Formula  Space group  System  Functional  Remark  Isotropic ⁹¹Zr HFCC [MHz]
monoclinic ZrO2  P21/c, No. 14  Sr–vacancy defect pair (SrZr–VO), charge +1, spin 1/2, on the O site with 3 Zr at a mean 2.09 Å, about C1 symmetry, nucleus: Zr with 7 O at 2.02 to 2.38 Å, 2.34 Å from the atom with the most spin  r2SCAN on HSE06 geometries  this charge is never the stable one; the isotropic part is numerically unsure by about 3 MHz; the isotropic part lacks core polarization; in a test radical the isotropic part was over 25% off the all-electron value  10.0